r2SCAN+rVV10 predicts that a free-standing (110) slab of tetragonal (P42/nmc) HfO$_{2}$ with 8 cation layers (indices referred to a 3.6 × 3.6 × 5.2 Å cell, in-plane lattice parameters optimized, as-cut areas used, clean surfaces) (remark: not checked against measurements) has a larger in-plane principal strain ε$_{1}$ (ε$_{1}$ ≥ ε$_{2}$) with respect to the bulk lattice, tensile positive of -0.46 %.